Computed values

Compound, Case, Functional, Remark, Result
intermediate complex in the ligand exchange ZnCl2 + Al(CH3)3 → Zn(CH3)Cl + Al(CH3)2Cl in the gas phase, "spin singlet, original and newly formed bonds coexisting", ωB97X-D3(BJ), -, molar entropy at 298 K and 1 bar referenced to the isolated reactants -152.5 J/(mol K); Hirshfeld group charge Q of the atoms originating from the first reactant 0.01 e
reactant complex of the gas-phase reaction CoCp(CO) + SiH(OSiH3)3 → CoH(Si(OSiH3)3)Cp(CO), triplet; second reactant: a molecular model of a hydride; surface modeled: silica, ωB97X-D3(BJ), -, molar entropy at 298 K and 1 bar referenced to the isolated reactants -189.9 J/(mol K); Co–Si distance for the extra bond between the two reactants 2.96 Å; Mayer bond order of the additional Co–Si bond between the two reactants 0.17; Co–H distance for the extra bond between the two reactants 1.90 Å; Mayer bond order of the additional Co–H bond between the two reactants 0.17; Hirshfeld group charge Q of the atoms originating from the first reactant -0.09 e
reactant complex of the gas-phase protolysis Ir(MeCp)(cod) + CH3OH → Ir(CH3O)(cod) + MeCpH, "singlet; MeCpH: 1-methylcyclopentadiene, cod: 1,5-cyclooctadiene", ωB97X-D3(BJ), -, molar entropy at 298 K and 1 bar referenced to the isolated reactants -155.4 J/(mol K); Hirshfeld group charge Q of the atoms originating from the first reactant 0.04 e
post-reaction complex for the gas-phase ligand metathesis In(CH3)3 + BH3 → InH(CH3)2 + BH2CH3, total electron spin 0, ωB97X-D3(BJ), -, molar entropy at 298 K and 1 bar referenced to the isolated reactants -151.3 J/(mol K); In–B distance for the extra bond between the two reactants 2.42 Å; Mayer bond order of the additional In–B bond between the two reactants 0.29; In–H distance for the extra bond between the two reactants 1.97 Å; Mayer bond order of the additional In–H bond between the two reactants 0.32; Hirshfeld group charge Q of the atoms originating from the first reactant 0.25 e
reactant complex of the gas-phase ligand exchange RuCp2 + AlCl3 → RuCpCl + AlCpCl2, total electron spin 0, ωB97X-D3(BJ), -, molar entropy at 298 K and 1 bar referenced to the isolated reactants -150.9 J/(mol K); Hirshfeld group charge Q of the atoms originating from the first reactant 0.32 e
the reactant complex of the gas-phase protolysis MoOCl4 + CH3OH → MoO(CH3O)Cl3 + HCl, singlet, ωB97X-D3(BJ), -, molar entropy at 298 K and 1 bar referenced to the isolated reactants -146.5 J/(mol K); Hirshfeld group charge Q of the atoms originating from the first reactant -0.13 e
the product complex of the gas-phase ligand exchange Ru(CH3)Cp(CO)2 + AlH3 → RuHCp(CO)2 + AlH2(CH3), singlet, ωB97X-D3(BJ), -, molar entropy at 298 K and 1 bar referenced to the isolated reactants -137.3 J/(mol K); Ru–Al distance for the extra bond between the two reactants 2.94 Å; Mayer bond order of the additional Ru–Al bond between the two reactants 0.21; Hirshfeld group charge Q of the atoms originating from the first reactant 0.17 e
precursor complex in the gas-phase formation of Si(OSiH3)3(NHSiCl2(CH2CH2CH3)) and HCl from SiCl3(CH2CH2CH3) and Si(NH2)(OSiH3)3, singlet; second reactant: a molecular model of an amino group on oxide; surface modeled: silicon oxynitride, ωB97X-D3(BJ), -, molar entropy at 298 K and 1 bar referenced to the isolated reactants -184.4 J/(mol K); Hirshfeld group charge Q of the atoms originating from the first reactant 0.03 e
precursor complex for the gas-phase SiH2I2 + SiH2 → SiH2ISiH2I insertion, total electron spin 0, ωB97X-D3(BJ), -, molar entropy at 298 K and 1 bar referenced to the isolated reactants -156.8 J/(mol K); H-Si distance (shortest additional bond between the two reactants) 1.54 Å; H-Si Mayer bond order (shortest additional bond between the two reactants) 0.68; H-Si distance (longest additional bond between the two reactants) 1.96 Å; H-Si Mayer bond order (longest additional bond between the two reactants) 0.23; Hirshfeld group charge Q of the atoms originating from the first reactant -0.07 e
intermediate complex in the ligand exchange WF6 + TiCl4 → WClF5 + TiCl3F in the gas phase, "spin singlet, original and newly formed bonds coexisting", ωB97X-D3(BJ), -, molar entropy at 298 K and 1 bar referenced to the isolated reactants -146.2 J/(mol K); Hirshfeld group charge Q of the atoms originating from the first reactant -0.04 e
product complex of the gas-phase ligand exchange Rh(C2H4)2Cp + AlH3 → RhH(C2H4)2 + AlH2Cp, total electron spin 0, ωB97X-D3(BJ), -, molar entropy at 298 K and 1 bar referenced to the isolated reactants -141.2 J/(mol K); Rh–Al distance for the extra bond between the two reactants 2.44 Å; Mayer bond order of the additional Rh–Al bond between the two reactants 0.48; Rh–H distance for the extra bond between the two reactants 1.69 Å; Mayer bond order of the additional Rh–H bond between the two reactants 0.42; Hirshfeld group charge Q of the atoms originating from the first reactant 0.03 e
reactant complex of the gas-phase oxidative addition Rh(acac) + HI → RhH(acac)I, triplet; acac: acetylacetonate, ωB97X-D3(BJ), a ground state's spin is unsure, molar entropy at 298 K and 1 bar referenced to the isolated reactants -131.0 J/(mol K)
the reactant complex of the gas-phase protolysis ZrCl4 + HCOOH → Zr(HCOO)Cl3 + HCl, singlet, ωB97X-D3(BJ), -, molar entropy at 298 K and 1 bar referenced to the isolated reactants -151.3 J/(mol K); Hirshfeld group charge Q of the atoms originating from the first reactant -0.19 e
precursor complex of the gas-phase H2O + Si(O)(OSiH3)2 reaction yielding Si(OH)2(OSiH3)2, "singlet; second reactant: a molecular model of a silanone, which is an Si=O; surface modeled: silica", ωB97X-D3(BJ), -, molar entropy at 298 K and 1 bar referenced to the isolated reactants -139.3 J/(mol K); Hirshfeld group charge Q of the atoms originating from the first reactant 0.35 e
the product complex of the gas-phase ligand exchange Ga(CH3)3 + BCl3 → Ga(CH3)2Cl + BCl2CH3, singlet, ωB97X-D3(BJ), -, molar entropy at 298 K and 1 bar referenced to the isolated reactants -173.0 J/(mol K); Ga–Cl distance for the extra bond between the two reactants 2.39 Å; Mayer bond order of the additional Ga–Cl bond between the two reactants 0.48; Hirshfeld group charge Q of the atoms originating from the first reactant 0.12 e
post-reaction complex for the gas-phase ligand metathesis TiBr4 + AlI3 → TiBr3I + AlBrI2, total electron spin 0, ωB97X-D3(BJ), -, molar entropy at 298 K and 1 bar referenced to the isolated reactants -170.6 J/(mol K); Br–Al distance for the extra bond between the two reactants 2.38 Å; Mayer bond order of the additional Br–Al bond between the two reactants 0.73; Hirshfeld group charge Q of the atoms originating from the first reactant 0.03 e
precomplex for the vapor-phase conversion of MoCl5 and Si(OH)(OSiH3)3 into Mo(OSi(OSiH3)3)Cl4 and HCl, doublet; second reactant: a molecular model of a lone silanol; surface modeled: silica, ωB97X-D3(BJ), -, molar entropy at 298 K and 1 bar referenced to the isolated reactants -209.1 J/(mol K); Hirshfeld group charge Q of the atoms originating from the first reactant -0.05 e; fragment spin population of reactant 1 0.98
intermediate complex in the ligand exchange MoO2I2 + AlCl3 → MoO2ClI + AlCl2I in the gas phase, "spin singlet, original and newly formed bonds coexisting", ωB97X-D3(BJ), -, molar entropy at 298 K and 1 bar referenced to the isolated reactants -161.7 J/(mol K); Hirshfeld group charge Q of the atoms originating from the first reactant 0.17 e
reactant complex of the gas-phase ligand exchange Ru(Me-amd)2(CO)2 + SiH2Cl2 → Ru(Me-amd)Cl(CO)2 + SiH2ClN(C(CH3)(NCH3))(CH3), "singlet; Me-amd: N,N'-dimethylacetamidinate", ωB97X-D3(BJ), -, molar entropy at 298 K and 1 bar referenced to the isolated reactants -218.0 J/(mol K); Ru–Si distance for the extra bond between the two reactants 2.69 Å; Mayer bond order of the additional Ru–Si bond between the two reactants 0.38; Ru–H distance for the extra bond between the two reactants 1.66 Å; Mayer bond order of the additional Ru–H bond between the two reactants 0.47; Hirshfeld group charge Q of the atoms originating from the first reactant 0.32 e
product complex of the gas-phase reaction Hf(CH3O)(MeCp)2(CH3) + B(OH)(OSiH3)2 → Hf(OB(OSiH3)2)(MeCp)2(CH3) + CH3OH, singlet; second reactant: a molecular model of boron's hydroxyl; surface modeled: silica, ωB97X-D3(BJ), -, molar entropy at 298 K and 1 bar referenced to the isolated reactants -180.2 J/(mol K); Hirshfeld group charge Q of the atoms originating from the first reactant 0.18 e
the reactant complex of the gas-phase abstraction InF3 + SiCl3 → InF2 + SiCl3F, doublet, ωB97X-D3(BJ), -, molar entropy at 298 K and 1 bar referenced to the isolated reactants -142.8 J/(mol K); In–Cl distance for the extra bond between the two reactants 2.65 Å; Mayer bond order of the additional In–Cl bond between the two reactants 0.29; Hirshfeld group charge Q of the atoms originating from the first reactant -0.29 e; fragment spin population of reactant 1 0.01
precursor complex in the gas-phase ligand metathesis of WOCl4 with SiH(CH3)3 giving WH(O)Cl3 and SiCl(CH3)3, total electron spin 0, ωB97X-D3(BJ), -, molar entropy at 298 K and 1 bar referenced to the isolated reactants -154.1 J/(mol K); Hirshfeld group charge Q of the atoms originating from the first reactant -0.08 e
product complex of the gas-phase ligand exchange SiH2Cl2 + Al(N(CH3)2)3 → SiHCl2N(CH3)2 + AlH(N(CH3)2)2, total electron spin 0, ωB97X-D3(BJ), -, molar entropy at 298 K and 1 bar referenced to the isolated reactants -203.8 J/(mol K); Si–N distance for the extra bond between the two reactants 2.03 Å; Mayer bond order of the additional Si–N bond between the two reactants 0.61; Hirshfeld group charge Q of the atoms originating from the first reactant -0.25 e
gas-phase adduct of MoI4 with SiH4 preceding the silylation step that forms Mo(SiH3)I3 and HI, triplet state, ωB97X-D3(BJ), -, molar entropy at 298 K and 1 bar referenced to the isolated reactants -90.9 J/(mol K); Hirshfeld group charge Q of the atoms originating from the first reactant 0.06 e; fragment spin population of reactant 1 2.00